Simulation summary

Q: What does HSE06 give for Pt3Ga7 (Im-3m) (r2SCAN structure)?
A: The Fermi velocity averaged over the Fermi surface is 10.1 ×10⁵ m/s.

Task: estimate the PW6B95-D3(BJ)//ωB97X-D3(BJ) result for the product complex of the gas-phase protolysis Ir(acac)(CO)2 + N2H4 → Ir(NH2NH)(CO)2 + Hacac (singlet; Hacac: acetylacetone (enol), acac: acetylacetonate) (remark: not checked against measurements).
Answer: ΔH_298 with respect to the isolated reactants 35.3 kJ/mol